Simulation summary

At the r2SCAN level, Fe2B7 (Pbam) shows a N(EF) of 0.17 per eV per atom.
According to r2SCAN, La2InO2 (I4/mmm) has a Vzz(La) of 4.90 ×10²¹ V/m², an asymmetry parameter of the electric field gradient at La of 0.00, a modulus of the lanthanum nuclear quadrupole coupling e²Qq/h of 24.4 MHz, a highest NQR transition frequency for La of 5.23 MHz, a Vzz(In) of -0.45 ×10²¹ V/m² and an asymmetry parameter of the electric field gradient at In of 0.22.
According to r2SCAN, tetragonal Ga1 O4 V1 (I-4) has a splitting of the top two valence bands of 0.00 eV.
According to r2SCAN+U+rVV10, monoclinic Cl8 Mn1 Pu1 Tl2 (P2/m) has a density of states effective mass for electrons of 13 m0, an effective density of states for electrons at T = 300 K of 1.1e+21 cm⁻³, an energy distance to the next-lowest conduction band with the same spin orientation of 0.11 eV, a mh of 2.3 m0, a density of states effective mass of holes of 2.1 m0 and a NV (300 K) of 7.5e+19 cm⁻³.
According to r2SCAN, hexagonal Bi1 Li1 Pu1 (P63/mmc) has a Li–Bi nearest-neighbor distance of 2.86 angstrom and a Li–Pu nearest-neighbor distance of 3.37 angstrom.
At the r2SCAN level, hexagonal As3 Zn1 Zr5 (P63/mcm) shows a theoretical energy gap of 0.00 eV.
According to r2SCAN, trigonal N1 Sn2 Sr6 (P-3m1) has a mean Bader atomic volume of strontium of 23.0 Å^3, a mean Bader atomic volume of tin of 63.1 Å^3 and a mean Bader atomic volume of nitrogen of 20.0 Å^3.
According to r2SCAN, tetragonal Co1 Ho1 In5 (P4/mmm) (remark: metallic, and in good metals electrons carry most of the heat) has a B/G of 1.93, a vl of 3.90 km/s, a transverse acoustic velocity of 2.16 km/s, an average sound velocity of 2.41 km/s, a Debye characteristic temperature of 257 K and a lower limit of lattice thermal conductivity of 0.59 W/m·K.
At the r2SCAN+rVV10 level, CsLiHg2Br6 (R-3) shows a splitting of the top two valence bands of 0.00 eV.
At the r2SCAN+rVV10 level, monoclinic Ag2 Ba8 Ir1 (C2/m) shows an Ag–Ag nearest-neighbor distance of 2.88 angstrom, a Ba–Ir nearest-neighbor distance of 2.97 angstrom and a Ba–Ag nearest-neighbor distance of 3.32 angstrom.
At the r2SCAN level, monoclinic Ge2 Ni1 Y2 (C2/m) shows a N(EF) of 0.49 per eV per atom.
At the r2SCAN+rVV10 level, RbScSe4 (P4/nbm) shows an effective mass of conduction electrons within the a–b plane of 0.46 m0 and an electron effective mass along c of 5.5 m0.
At the r2SCAN+U level, monoclinic Ge2 Mg1 Ni1 O6 (P21/c) shows a mean atomic volume of 11.2 Å³/atom.
According to r2SCAN, orthorhombic Ir2 La2 Mg3 Pt1 Y1 (Amm2) has a bare plasma frequency ωpl of 2.71 eV, an RMS Fermi velocity of 3.54 ×10⁵ m/s, a resistivity–mean free path product (ρλ) of 25.4 ×10⁻¹⁶ Ω m², a lowest plasma frequency ωp of 2.25 eV, a highest plasma frequency ωp in any direction of 3.32 eV and a ρλ product along the best axis of 16.8 ×10⁻¹⁶ Ω m².
At the r2SCAN level, orthorhombic Au1 Pd5 Y2 (Pbam) shows a R at λ = 450 nm of 58 %, a R at λ = 550 nm of 55 %, a R at λ = 633 nm of 54 % and a R at λ = 650 nm of 54 %.
At the r2SCAN level, rhombohedral Cu5 Pd12 Sr2 (R-3m) shows a Fermi-level DOS projected onto Sr 4d orbitals (per eV per Sr atom) of 0.19, a Fermi-level DOS projected onto Pd 4d orbitals (per eV per Pd atom) of 0.75 and a Fermi-level DOS projected onto Cu 3d orbitals (per eV per Cu atom) of 0.21.
At the r2SCAN+U level, BaSm2CoO5 (Immm) shows an electron effective mass of 0.84 m0.
According to r2SCAN+rVV10, orthorhombic Ge1 Se3 Te1 Zr1 (Cmc21) has a number of 5p electrons per tellurium atom in filled states of 4.0, a DOS-weighted average of E − E_VBM over occupied Te 5p states of -3.18 eV, a number of 4p electrons per selenium atom in filled states of 4.4 and a DOS-weighted average of E − E_VBM over occupied Se 4p states of -3.11 eV.
At the r2SCAN + spin-orbit coupling level, monoclinic C16H12N2 (P21/c) shows a valence-band spin splitting of 0.00 meV, a spin-splitting parameter α of the valence band of 0.00 eV Å, a conduction-electron spin splitting of 0.00 meV and a SOC-induced spin-splitting parameter α (conduction band) of 0.00 eV Å.
At the r2SCAN level, tetragonal Ca2 Cu4 Ga1 Zn3 (P-4m2) shows a lightness (L*) of 92, an a* of -2, a yellowness (b*) of 8 and a C*ab of 8.
According to r2SCAN, tetragonal Ga1 Pd8 (I4/mmm) has a theoretical energy gap of 0.00 eV.
At the r2SCAN level, monoclinic Al1 La2 Mn1 S6 (P21/c) shows an energy above the convex hull of 52 meV per atom, a crystal binding energy relative to isolated atoms of 5.03 eV per atom and a crystallographic density Dx of 4.34 g/cm3.
At the r2SCAN level, CuAl2-type Ta2Ni (I4/mcm) shows a ΔEf of -0.25 eV per atom.
At the r2SCAN level, orthorhombic Au1 Ta1 Zr2 (Pmmm) shows an absorption cross section per unit volume of a small sphere in water from 400 to 700 nm of 16 μm²/μm³ and an absorption cross section per unit volume of a small sphere in water from 700 to 1350 nm of 4.6 μm²/μm³.
According to r2SCAN, monoclinic Ge2 Ir1 La1 Y1 (C2/m) has an elastic constant C46 of -4.5 GPa.
According to r2SCAN, monoclinic Ga3 Mo1 (C2/m) has a number of 4d electrons per molybdenum atom in filled states of 5.6, a centroid of the occupied Mo 4d PDOS (EF = 0) of -2.11 eV, a number of 4s electrons per gallium atom in filled states of 1.0, a centroid of the occupied Ga 4s PDOS (EF = 0) of -6.66 eV, a number of 4p electrons per gallium atom in filled states of 2.0 and a centroid of the occupied Ga 4p PDOS (EF = 0) of -4.21 eV.
At the r2SCAN level, Ti2PtCu2AuZn2 (P-4m2) shows a theoretical energy gap of 0.00 eV.
At the r2SCAN level, tetragonal Au1 Hf1 Zr2 (P4/mmm) shows a ΔEf of -0.33 eV per atom.
According to r2SCAN shifted to the HSE06 gap, monoclinic Bi1 K2 La1 O4 (P2/m) has a lowest photon energy with direct absorption coefficient α_dir ≥ 1 μm⁻¹ of 3.39 eV, a theoretical absorption threshold measured from the band-gap energy of 0.49 eV, a lowest photon energy with direct absorption coefficient α_dir ≥ 10 μm⁻¹ of 4.65 eV, an α_dir(589 nm) of 0.00 per μm and a limiting efficiency of a 0.5-micrometre-thick solar cell based on the direct absorption spectrum of 1.4 %.
According to r2SCAN+rVV10, the 121Sb Mössbauer parameters of tetragonal Al1 Cl12 Fr4 Sb1 (P4/mmm) has a Sb isomer shift δ (vs. InSb) of 4.61 mm/s, a quadrupole coupling eQV_zz at the Sb site of 0.14 mm/s, a Vzz(Sb) of -0.31 ×10²¹ V/m² and an asymmetry parameter of the electric field gradient at Sb of 0.00.
At the r2SCAN level, orthorhombic F8 Na2 Sn1 Ti1 (Cmmm) shows an average Bader charge of Na of 0.91 e, an average Bader charge of Ti of 2.53 e, an average Bader charge of Sn of 1.69 e and an average Bader charge of F of -0.76 e.
At the r2SCAN level, monoclinic Ni2 S1 (C2/c) shows a lightness (L*) of 77, an a* of -3, a yellowness (b*) of 6 and a C*ab of 7.